First-principles data

PBE+D4 run on ordered In0.5Ga0.5S [P-6m2, no. 187] finished: elastic constant C13 = 15.04 GPa, elastic constant C33 = 49.19 GPa, elastic constant C44 = 13.10 GPa
optB88-vdW run on ordered Zr0.5Hf0.5N [P4/mmm, no. 123] finished: elastic constant C13 = 108.1 GPa, elastic constant C33 = 547.9 GPa, elastic constant C44 = 114.9 GPa, ν_VRH = 0.253, v_L (polycrystal) = 6.617 km/s, polycrystalline transverse sound velocity = 3.807 km/s